Computed values

methylated amorphous SiO2 (a model of SiOCH), with 2.8 Si-CH3 and 1.4 OH per nm², reaction C-H* + RuO4 → C-(RuO4·H)* at a full inhibitor layer of 1,3-dimethylimidazol-2-ylidene (bound by IMe + H* → C5H9N2*; 0.7 per nm²), 1.45 nm² cell, gas at 10 Pa by transition-state theory on rev-vdW-DF2//r²SCAN+rVV10 (remark: not checked against measurements; an unconfirmed saddle; one patch of a glass that a learned potential made; the product can fall back, so it assumes a further step that takes 1 s; the slab may have a lower form; with estimated vibrations) => log10 of the net rate per site in s⁻¹ at 150 °C, ignoring competing reactions -8.7, log10 of the net rate per site in s⁻¹ at 250 °C, ignoring competing reactions -7.5, log10 of the net rate per site in s⁻¹ at 350 °C, ignoring competing reactions -8.2
amorphous Si3N4 with 4.3 NH2 and 4.3 NH per nm², reaction N-H* + Ru(PhEt)(Et-chd) → N-Ru(Et-chd)(PhEt·H)* (Ru(PhEt)(Et-chd) = (1-ethyl-1,4-cyclohexadiene)(ethylbenzene)ruthenium), 1.16 nm² cell, gas at 10 Pa by transition-state theory on HSE06-D3(BJ)//r²SCAN+rVV10 (remark: r2SCAN+rVV10 missed its lab check on sticking probabilities; a lower path may exist; crowded by its periodic images; its edge-sharing tetrahedra may be unusually reactive; one patch of a glass that a learned potential made; the adsorbed and transition states count from slightly different forms of the surface; the product can fall back, so it assumes a further step that takes 1 s; the reference surface relaxed to a lower form; the slab has a lower form; with estimated vibrations) => log10 of the net rate per site in s⁻¹ at 150 °C, ignoring competing reactions -16.9, log10 of the net rate per site in s⁻¹ at 250 °C, ignoring competing reactions -16.7, log10 of the net rate per site in s⁻¹ at 350 °C, ignoring competing reactions -16.5, log10 of the net rate per site in s⁻¹ at 450 °C, ignoring competing reactions -16.4
bare Ru(0001) surface, reaction [C4H9S]* + Ru(EtCp)2 → EtCp* + [C4H9S]Ru(EtCp) (Ru(EtCp)2 = bis(ethylcyclopentadienyl)ruthenium) at a full inhibitor layer of butanethiol (bound by BuSH → C4H9S* + ½ H2; 5.7 per nm²), 1.57 nm² periodic slab, gas held at 10 Pa by transition-state theory on rev-vdW-DF2//r²SCAN+rVV10 (remark: not checked against measurements; from a constrained structure, not a true saddle; the final products' energy is unknown; with estimated vibrations) => log10 of the net rate per site in s⁻¹ at 150 °C, ignoring competing reactions -98.1, log10 of the net rate per site in s⁻¹ at 250 °C, ignoring competing reactions -79.7, log10 of the net rate per site in s⁻¹ at 350 °C, ignoring competing reactions -67.1
bare Pt(111), reaction HfCl4 → HfCl3* + Cl* at a full inhibitor layer of (dimethylamino)trimethylsilane (bound by SiMe3(NMe2) → SiC5H14N* + ½ H2; 1.8 per nm²), less one molecule per cell,, 1.67 nm² cell, gas at 10 Pa by transition-state theory on optB88-vdW//r²SCAN+rVV10 (remark: not checked against measurements; an unconfirmed saddle; the product can fall back, so it assumes a further step that takes 1 s; with estimated vibrations) => log10 of the net rate per site in s⁻¹ at 150 °C, ignoring competing reactions -1.9, log10 of the net rate per site in s⁻¹ at 250 °C, ignoring competing reactions -1.4, log10 of the net rate per site in s⁻¹ at 350 °C, ignoring competing reactions -1.0
bare W(110) surface, reaction HfI4 → HfI3* + I* at a full inhibitor layer of 3-hexyne (bound by hexyne → C6H9* + ½ H2; 3.4 per nm²), less one molecule per cell,, 1.48 nm² periodic slab, gas held at 10 Pa by transition-state theory on rev-vdW-DF2//r²SCAN+rVV10 (remark: not checked against measurements; an unconfirmed saddle; with estimated vibrations) => log10 of the net rate per site in s⁻¹ at 150 °C, ignoring competing reactions 4.0, log10 of the net rate per site in s⁻¹ at 250 °C, ignoring competing reactions 3.9, log10 of the net rate per site in s⁻¹ at 350 °C, ignoring competing reactions 2.4
amorphous Al2O3 surface with an OH density of 7.2 nm⁻², reaction [C6H5N]H* + Ru(EtCp)2 → [C6H5N]Ru(EtCp)* + EtCpH (Ru(EtCp)2 = bis(ethylcyclopentadienyl)ruthenium) at a full inhibitor layer of aniline (bound by aniline + OH* → C6H6N* + H2O; 4.5 per nm²), less one molecule per cell,, 1.11 nm² periodic slab, gas held at 10 Pa by transition-state theory on ωB97M-V//r²SCAN+rVV10 (remark: not checked against measurements; a higher saddle may lie on the way; crowded by its periodic images; one patch of a glass that a learned potential made; the slab has a lower form; with estimated vibrations) => log10 of the net rate per site in s⁻¹ at 150 °C, ignoring competing reactions -41.4, log10 of the net rate per site in s⁻¹ at 250 °C, ignoring competing reactions -33.9, log10 of the net rate per site in s⁻¹ at 350 °C, ignoring competing reactions -28.9
amorphous Ta2O5 surface with an OH density of 4.7 nm⁻², reaction O-H* + MoO2Cl2 → O-MoO2Cl* + HCl at a full inhibitor layer of bis(dimethylamino)dimethylsilane (bound by SiMe2(NMe2)2 + H* → SiC4H12N* + C2H7N; 3.1 per nm²), 1.27 nm² periodic slab, gas held at 10 Pa by transition-state theory on rev-vdW-DF2//r²SCAN+rVV10 (remark: not checked against measurements; an unconfirmed saddle; one patch of a glass that a learned potential made; the separated products may be too high; the slab has a lower form; with estimated vibrations) => log10 of the net rate per site in s⁻¹ at 250 °C, ignoring competing reactions -8.6, log10 of the net rate per site in s⁻¹ at 400 °C, ignoring competing reactions -6.9, log10 of the net rate per site in s⁻¹ at 550 °C, ignoring competing reactions -5.8
amorphous TiO2 with 4.1 OH per nm², reaction O-H* + HfCp(NMe2)3 → O-Hf(C5H5)(NMe2)2* + HNMe2 (HfCp(NMe2)3 = (cyclopentadienyl)tris(dimethylamido)hafnium), 1.46 nm² cell, gas at 10 Pa by transition-state theory on HSE06-D3(BJ)//r²SCAN+rVV10 (remark: r2SCAN+rVV10 missed its lab check on sticking probabilities; an upper limit; no saddle was found; one patch of a glass that a learned potential made; the adsorbed molecule has a nearly broken bond) => log10 of the net rate per site in s⁻¹ at 150 °C, ignoring competing reactions 4.1, log10 of the net rate per site in s⁻¹ at 250 °C, ignoring competing reactions 4.1, log10 of the net rate per site in s⁻¹ at 350 °C, ignoring competing reactions 4.0, log10 of the net rate per site in s⁻¹ at 450 °C, ignoring competing reactions 4.0
amorphous HfO2 surface with an OH density of 6.7 nm⁻², reaction HfCl4 → HfCl3* + Cl* at a full inhibitor layer of iodoethane (bound by EtI → C2H5* + I*; 1.7 per nm²), less one molecule per cell,, 1.19 nm² periodic slab, gas held at 10 Pa by transition-state theory on rev-vdW-DF2//r²SCAN+rVV10 (remark: not checked against measurements; one patch of a glass that a learned potential made; the product can fall back, so it assumes a further step that takes 1 s; with estimated vibrations) => log10 of the net rate per site in s⁻¹ at 150 °C, ignoring competing reactions -13.0, log10 of the net rate per site in s⁻¹ at 250 °C, ignoring competing reactions -10.4, log10 of the net rate per site in s⁻¹ at 350 °C, ignoring competing reactions -8.6
clean (100)-oriented TiN surface, reaction OctSH → C8H17S* + H* (by S-H scission, with the H going to the surface's N; OctSH = 1-octanethiol), 1.78 nm² periodic slab, gas held at 10 Pa by transition-state theory on optB88-vdW//r²SCAN+rVV10 (remark: r2SCAN+rVV10 missed its lab check on sticking probabilities; the product can fall back, so it assumes a further step that takes 1 s) => log10 of the net rate per site in s⁻¹ at 150 °C, ignoring competing reactions -1.0, log10 of the net rate per site in s⁻¹ at 250 °C, ignoring competing reactions -1.8, log10 of the net rate per site in s⁻¹ at 350 °C, ignoring competing reactions -4.0, log10 of the net rate per site in s⁻¹ at 450 °C, ignoring competing reactions -5.6
bare Mo(110) surface, reaction ZnEt2 → ZnEt* + Et* (ZnEt2 = diethylzinc), 1.12 nm² periodic slab, gas held at 10 Pa by transition-state theory on optB88-vdW//r²SCAN+rVV10 (remark: r2SCAN+rVV10 missed its lab check on sticking probabilities; the saddle may be that of another motion) => log10 of the net rate per site in s⁻¹ at 150 °C, ignoring competing reactions 4.4, log10 of the net rate per site in s⁻¹ at 250 °C, ignoring competing reactions 4.3, log10 of the net rate per site in s⁻¹ at 350 °C, ignoring competing reactions 4.2, log10 of the net rate per site in s⁻¹ at 450 °C, ignoring competing reactions 3.0
Cu2O(100) with a bridging OH density of 5.6 nm⁻², as a model of the native oxide on Cu, reaction O-H* + Ru(PhEt)(Et-chd) → O-Ru(PhEt)(Et-chd·H)* (Ru(PhEt)(Et-chd) = (1-ethyl-1,4-cyclohexadiene)(ethylbenzene)ruthenium), 1.43 nm² periodic slab, gas held at 10 Pa by transition-state theory on rev-vdW-DF2//r²SCAN+rVV10 (remark: this method missed its lab check on sticking probabilities; a lower path may exist; crowded by its periodic images; the product can fall back, so it assumes a further step that takes 1 s) => log10 of the net rate per site in s⁻¹ at 150 °C, ignoring competing reactions -15.6, log10 of the net rate per site in s⁻¹ at 250 °C, ignoring competing reactions -15.7, log10 of the net rate per site in s⁻¹ at 350 °C, ignoring competing reactions -15.7, log10 of the net rate per site in s⁻¹ at 450 °C, ignoring competing reactions -15.7
bare Co(0001) surface, reaction Mo(C6H6)2 → Mo(C6H6)* + C6H6*, 0.84 nm² periodic slab, gas held at 10 Pa by transition-state theory on rev-vdW-DF2//r²SCAN+rVV10 (remark: this method missed its lab check on sticking probabilities; a higher saddle may lie on the way; a structure isn't fully relaxed; crowded by its periodic images; the adsorbed molecule has a nearly broken bond; the saddle covers only part of the step; with estimated vibrations) => log10 of the net rate per site in s⁻¹ at 150 °C, ignoring competing reactions -0.1, log10 of the net rate per site in s⁻¹ at 250 °C, ignoring competing reactions 2.3, log10 of the net rate per site in s⁻¹ at 350 °C, ignoring competing reactions 3.2, log10 of the net rate per site in s⁻¹ at 450 °C, ignoring competing reactions 2.8
amorphous MoO3 with 4.1 OH per nm² (a model of molybdenum's native oxide), reaction Ru(C6H6)(chd) → C12H13Ru* + H* (by C-H scission; Ru(C6H6)(chd) = (benzene)(1,3-cyclohexadiene)ruthenium), 1.46 nm² cell, gas at 10 Pa by transition-state theory on rev-vdW-DF2//r²SCAN+rVV10 (remark: this method missed its lab check on sticking probabilities; a by-product's leaving isn't counted; a lower path may exist; an upper limit; its electronic state is in doubt; one patch of a glass that a learned potential made; the product can fall back, so it assumes a further step that takes 1 s; with estimated vibrations) => log10 of the net rate per site in s⁻¹ at 150 °C, ignoring competing reactions -9.3, log10 of the net rate per site in s⁻¹ at 250 °C, ignoring competing reactions -9.5, log10 of the net rate per site in s⁻¹ at 350 °C, ignoring competing reactions -10.3, log10 of the net rate per site in s⁻¹ at 450 °C, ignoring competing reactions -11.0
hydroxylated ZrO2(-111) in the monoclinic phase, with 4.5 bridging OH/nm², reaction O-[C4H12NSi]* + MoO2Cl2 → O-MoOCl2(O[C4H12NSi])* at a full inhibitor layer of bis(dimethylamino)dimethylsilane (bound by SiMe2(NMe2)2 + H* → SiC4H12N* + C2H7N; 2.3 per nm²), 1.33 nm² periodic slab, gas held at 10 Pa by transition-state theory on HSE06-D3(BJ)//r²SCAN+rVV10 (remark: not checked against measurements; from a constrained structure, not a true saddle; the product can fall back, so it assumes a further step that takes 1 s; the reference layer relaxed to a lower form; the top may be a constrained point on the way into the layer; with estimated vibrations) => log10 of the net rate per site in s⁻¹ at 250 °C, ignoring competing reactions -15.9, log10 of the net rate per site in s⁻¹ at 400 °C, ignoring competing reactions -15.6, log10 of the net rate per site in s⁻¹ at 550 °C, ignoring competing reactions -15.5
(110)-oriented silicon terminated with one hydrogen per topmost surface atom, reaction Si-H* + SiHCl3 → Si-SiHCl2* + HCl, 1.25 nm² periodic slab, gas held at 10 Pa by transition-state theory on ωB97M-V//r²SCAN+rVV10 (remark: r2SCAN+rVV10 missed its lab check on sticking probabilities; with estimated vibrations) => log10 of the net rate per site in s⁻¹ at 150 °C, ignoring competing reactions -30.3, log10 of the net rate per site in s⁻¹ at 250 °C, ignoring competing reactions -24.5, log10 of the net rate per site in s⁻¹ at 350 °C, ignoring competing reactions -20.5, log10 of the net rate per site in s⁻¹ at 450 °C, ignoring competing reactions -17.7